Computed values

SrGeO2S (Cmcm)
functional: r²SCAN
Vzz at the Sr nucleus: 2.57 ×10²¹ V/m²
strontium electric field gradient (EFG) asymmetry parameter: 0.26
magnitude of e²qQ/h at the Sr site: 19.0 MHz
highest Sr NQR frequency: 3.15 MHz
Vzz at the Ge nucleus: 2.74 ×10²¹ V/m²
germanium electric field gradient (EFG) asymmetry parameter: 0.45

Rb2GaNpBr6 (P21/c)
functional: r²SCAN+U
Vzz at the Rb nucleus: -1.42 ×10²¹ V/m²
rubidium electric field gradient (EFG) asymmetry parameter: 0.29
magnitude of e²qQ/h at the Rb site: 4.57 MHz
highest Rb NQR frequency: 2.32 MHz
Vzz at the Ga nucleus: 0.61 ×10²¹ V/m²
gallium electric field gradient (EFG) asymmetry parameter: 0.85

MoAlB MAB phase (Cmcm)
functional: r²SCAN
Vzz at the Mo nucleus: 2.64 ×10²¹ V/m²
molybdenum electric field gradient (EFG) asymmetry parameter: 0.47
magnitude of e²qQ/h at the Mo site: 1.40 MHz
highest Mo NQR frequency: 0.405 MHz
Vzz at the Al nucleus: -1.21 ×10²¹ V/m²
aluminum electric field gradient (EFG) asymmetry parameter: 0.54

OsAlSrO6 (P312)
functional: r²SCAN
Vzz at the Sr nucleus: -2.10 ×10²¹ V/m²
strontium electric field gradient (EFG) asymmetry parameter: 0.03
magnitude of e²qQ/h at the Sr site: 15.5 MHz
highest Sr NQR frequency: 2.58 MHz
Vzz at the Al nucleus: -0.156 ×10²¹ V/m²
aluminum electric field gradient (EFG) asymmetry parameter: 0.57

BaLaB2O6 (R-3)
functional: r²SCAN
Vzz at the O nucleus: 2.42 ×10²¹ V/m²
oxygen electric field gradient (EFG) asymmetry parameter: 0.80
magnitude of e²qQ/h at the O site: 1.50 MHz
highest O NQR frequency: 0.411 MHz

FeAlAm3S7 (P63)
functional: r²SCAN
Vzz at the Fe nucleus: -2.27 ×10²¹ V/m²
iron electric field gradient (EFG) asymmetry parameter: 0.00
Vzz at the Al nucleus: -0.21 ×10²¹ V/m²
aluminum electric field gradient (EFG) asymmetry parameter: 0.00
magnitude of e²qQ/h at the Al site: 0.738 MHz
highest Al NQR frequency: 0.222 MHz

CdRu4Sc5 (P4/mmm)
functional: r²SCAN
Vzz at the Cd nucleus: -4.10 ×10²¹ V/m²
cadmium electric field gradient (EFG) asymmetry parameter: 0.00

Pa2LiNa3S6 (C2/m)
functional: r²SCAN
Vzz at the Li nucleus: 0.023 ×10²¹ V/m²
lithium electric field gradient (EFG) asymmetry parameter: 0.14
magnitude of e²qQ/h at the Li site: 0.022 MHz
highest Li NQR frequency: 0.011 MHz